DFT results

[scalar-relativistic Hartree-Fock] isolated Zr⁰–Hg⁰ atom pair, lowest electronic state obtained, classical binary collision, repulsive part of the potential only, energy in the centre-of-mass frame (remark: not checked against measurements): diffusion cross-section Q⁽¹⁾ at E = 100 eV = 5.49 Å², diffusion cross-section Q⁽¹⁾ at E = 300 eV = 3.50 Å², diffusion cross-section Q⁽¹⁾ at E = 1000 eV = 2.03 Å², diffusion cross-section Q⁽¹⁾ at E = 3000 eV = 1.12 Å²
[scalar-relativistic r2SCAN] isolated Co⁰–Sr⁰ atom pair, lowest electronic state obtained, classical binary collision, repulsive part of the potential only, energy in the centre-of-mass frame (remark: not checked against measurements): diffusion cross-section Q⁽¹⁾ at E = 100 eV = 3.62 Å², diffusion cross-section Q⁽¹⁾ at E = 300 eV = 2.34 Å², diffusion cross-section Q⁽¹⁾ at E = 1000 eV = 1.34 Å², diffusion cross-section Q⁽¹⁾ at E = 3000 eV = 0.690 Å²
[scalar-relativistic LDA] an isolated pair of neutral He and Fe atoms, lowest electronic state found, classical scattering by the repulsive part of the potential, by centre-of-mass energy (remark: not checked against measurements): diffusion cross-section Q⁽¹⁾ at E = 100 eV = 1.12 Å², diffusion cross-section Q⁽¹⁾ at E = 300 eV = 0.550 Å², diffusion cross-section Q⁽¹⁾ at E = 1000 eV = 0.220 Å², diffusion cross-section Q⁽¹⁾ at E = 3000 eV = 0.0759 Å²
[scalar-relativistic PBE0] isolated Xe⁰–Cs⁰ atom pair, lowest electronic state obtained, classical binary collision, repulsive part of the potential only, energy in the centre-of-mass frame (remark: not checked against measurements): diffusion cross-section Q⁽¹⁾ at E = 100 eV = 7.13 Å², diffusion cross-section Q⁽¹⁾ at E = 300 eV = 4.19 Å², diffusion cross-section Q⁽¹⁾ at E = 1000 eV = 2.22 Å², diffusion cross-section Q⁽¹⁾ at E = 3000 eV = 1.16 Å²
[scalar-relativistic r2SCAN] isolated Ti⁰–Hg⁰ atom pair, lowest electronic state obtained, classical binary collision, repulsive part of the potential only, energy in the centre-of-mass frame (remark: not checked against measurements): diffusion cross-section Q⁽¹⁾ at E = 100 eV = 4.61 Å², diffusion cross-section Q⁽¹⁾ at E = 300 eV = 2.86 Å², diffusion cross-section Q⁽¹⁾ at E = 1000 eV = 1.59 Å², diffusion cross-section Q⁽¹⁾ at E = 3000 eV = 0.853 Å²
[scalar-relativistic CCSD(T)] isolated Mn⁰–I⁰ atom pair, lowest electronic state obtained, classical binary collision, repulsive part of the potential only, energy in the centre-of-mass frame (remark: not checked against measurements; less sure, as one determinant describes the pair poorly): diffusion cross-section Q⁽¹⁾ at E = 100 eV = 4.67 Å², diffusion cross-section Q⁽¹⁾ at E = 300 eV = 2.89 Å², diffusion cross-section Q⁽¹⁾ at E = 1000 eV = 1.51 Å²
[scalar-relativistic ωB97M-V] isolated Ge⁰–Ta⁰ atom pair, lowest electronic state obtained, classical binary collision, repulsive part of the potential only, energy in the centre-of-mass frame (remark: not checked against measurements): diffusion cross-section Q⁽¹⁾ at E = 100 eV = 4.58 Å², diffusion cross-section Q⁽¹⁾ at E = 300 eV = 2.93 Å², diffusion cross-section Q⁽¹⁾ at E = 1000 eV = 1.66 Å², diffusion cross-section Q⁽¹⁾ at E = 3000 eV = 0.933 Å²
[scalar-relativistic CCSD(T)] isolated Sc⁰–Zn⁰ atom pair, lowest electronic state obtained, classical binary collision, repulsive part of the potential only, energy in the centre-of-mass frame (remark: not checked against measurements): diffusion cross-section Q⁽¹⁾ at E = 100 eV = 3.49 Å², diffusion cross-section Q⁽¹⁾ at E = 300 eV = 2.03 Å², diffusion cross-section Q⁽¹⁾ at E = 1000 eV = 1.04 Å², diffusion cross-section Q⁽¹⁾ at E = 3000 eV = 0.532 Å²